Calculated properties

With r²SCAN, we obtain for the (101) surface of SrCaMo2O8 (I-4m2) (ending in Ca over 2 O and, on the other side, ending in Sr over 2 O) a γ$_{avg}$ of 0.53 J/m², an E − E$_{VBM}$ of occupied surface states of 0.19 eV and a mean direction-averaged surface stress (tensile positive) of 0.1 N/m.